| formula | symmetry | system | method | remark | substitutional energy [eV] |
|---|---|---|---|---|---|
| SeSn4Te3 | Cmmm | P(Se) defect, 1 out of 4 | DFT-HSE06 | doubtful | 1.15 |
| Ge4SSe3 | P21 | Sb(Se) defect (site 1 of 3), 1 out of 12 | GAM | doubtful: it includes the strain energy of another functional's geometry | 1.63 |
| B4N3P | Amm2 | Se(P) defect, 1 out of 8 | DFT (LDA) | doubtful: it includes the strain energy of another functional's geometry | 3.41 |
| Bi4GeTe7 | P-3m1 | Cl(Te) defect (site 2 of 4), 1 out of 21 | DFT (LDA) | doubtful: it includes the strain energy of another functional's geometry | -0.50 |